strontium titanium molybdenum oxide Sr4Ti3MoO12 (C2/m, no. 12)
functional: r²SCAN+U
occupation n_3d per Ti atom: 1.9
occupied Ti 3d band center relative to the valence band maximum: -4.54 eV
occupation n_4d per Mo atom: 3.7
occupied Mo 4d band center relative to the valence band maximum: -4.26 eV
occupation n_2p per O atom: 5.1
occupied O 2p band center relative to the valence band maximum: -3.63 eV